Simulation summary

- Sc2GeN(20-21) surface [P63/mmc]: r²SCAN+rVV10 γ_surf 1.62 J/m2
- TiZnAl2(212) surface [P4/mmm]: r2SCAN γ_surf 1.80 J/m2
- ThFe4Co(21-30) surface [P-6m2]: r2SCAN γ_surf 2.00 J/m2
- Zr3AlN(011) surface [Cmcm]: r²SCAN+rVV10 γ_surf 2.14 J/m2
- TbMgGa3(170) surface [Cmcm]: r2SCAN γ_surf 0.97 J/m2
- Ag4As2O5(102) surface [Pnna]: r2SCAN γ_surf 0.12 J/m2
- C49 TiSi2 [Cmcm], (131) surface: r2SCAN γ_surf 1.64 J/m2
- LiHgAsO4 [Pnma], (100) surface: r2SCAN γ_surf 0.38 J/m2
- Cu2CdSiTe2S2(001) surface [Fmm2]: r2SCAN (remark: may be polar) γ_surf 0.70 J/m2
- ZrF4 [I4/mmm], (001) surface: r²SCAN+rVV10 γ_surf 0.32 J/m2
- Mg4TeSe3 [Pmn21], (110) surface: r²SCAN+rVV10 γ_surf 0.55 J/m2
- Sr2YTaO6(010) surface [P21/c]: r2SCAN γ_surf 1.28 J/m2